First-principles data

Task: estimate the r2SCAN result for the SrMg₅P₄ (112̄0) surface (P3̄m1) (film thickness 4.2 Å).
Answer: electron affinity (EA) 2.70 eV

Task: estimate the BLYP result for the Ba₄TeI₄ (110) surface (C2/m) (film thickness 9.2 Å).
Answer: electron affinity (EA) 1.28 eV

Task: estimate the PBEsol result for the W₂Mo₁₃ (100) surface (P1̄) (film thickness 10.2 Å).
Answer: average DOS within approximately ±0.2 eV of the Fermi level 0.783 states/eV per atom

Q: What does r2SCAN give for a silver dopant on a palladium site (next to 6 Ca and 3 Sn) in CaPdSn (P31m) (substitution level 1/9)?
A: The energy of substitution is 1.03 eV.

Q: What does PBEsol give for La₄CSe₃ (P2/c)?
A: The Debye temperature (elastic) is 283.9 K.

Q: What does PET-OMat-S (machine-learned potential) give for a neutral magnesium self-interstitial in MgCd₂Se₃ (Cm) (24-atom supercell, referenced to the pure elements)?
A: The defect formation enthalpy ΔHf is 1.18 eV.

Q: What does r2SCAN give for Ta₃Nb₂Mo (Cmmm)?
A: The mass per unit volume is 12.99 g/cm³, the average nearest-neighbour interatomic distance is 2.767 angstrom, the lattice parameter a is 3.277 angstrom, the length of lattice vector b is 13.73 angstrom, the c-axis length is 4.686 angstrom and the avg. distance from Nb to its 8 NNs is 2.831 angstrom.

Task: estimate the PBEsol result for the SrMgSn (001) surface (Pnma) (film thickness 13.1 Å).
Answer: surface energy γ 0.76 J/m2